Simulation summary

With effective-mass theory with HSE06 parameters and dopant level, we obtain for +0.43%-strained GaP with Mg impurities at a density of 4×10¹⁴ cm⁻³ a binding energy of 45.3 meV and a rms radius of 2.49 nm.

With DD-r2SCANH with spin-orbit coupling, we obtain for As<sub>2</sub>O<sub>3</sub> (arsenic trioxide) in Cmc2<sub>1</sub> an excess of the least direct gap over the band gap by DD-r2SCANH of 0.21 eV.

With r²SCAN, we obtain for LaBi3O4I4 in Amm2 a density-of-states mass of the electrons of 0.33 mₑ, an electron mass in the lightest direction of 0.23 mₑ, an electron mass in the heaviest direction of 0.75 mₑ, an electrons' distance to the next band at their edge of 1.56 eV, a density-of-states mass of the holes of 4.15 mₑ and a hole mass in the lightest direction of 0.56 mₑ.

Calculations on Hf<sub>2</sub>Tl<sub>2</sub>C in P-3m1 with r2SCAN+rVV10 yield a theoretical band gap of 0.00 eV.

Calculations on BaAl3 in Pmmm with r²SCAN yield a largest atomic moment of 0.06 μB, a magnetisation of 0.02 T and a size of the spin polarisation at Fermi level of 5 %.

Calculations on a (0001) slab of Li<sub>2</sub>Cu<sub>3</sub>Ge in R-3m with r²SCAN yield a surface energy of 0.94 J/m².

Calculations on Cs7BiTe in Amm2 with r2SCAN+rVV10 yield an exfoliation energy of 14.3 meV/Å².

With band alignment in G0W0 (on r2SCAN's bands), we obtain for a (100) slab of Cu<sub>4</sub>TiS<sub>4</sub> in P-43m an ionisation energy by G0W0 of 5.42 eV and an electron affinity by G0W0 of 3.42 eV.

Calculations on Pd deposited on Rh(100) at 412 K and 0.02 ML/s with PBE yield a terrace barrier of 0.725 eV.

Calculations on Na-doped Cu<sub>2</sub>O (10^18.5 cm⁻³) grown at 1100 °C with an anion share of 1 with VASP (PBEsol) yield an acceptor level of 0.145 eV.

Calculations on Au-covered Ir(111) with RPBE with the computational hydrogen electrode yield an overpotential of oxygen reduction of 0.849 V.

With r²SCAN, we obtain for NaScGaF<sub>7</sub> in C2 a theoretical least direct gap of 6.82 eV.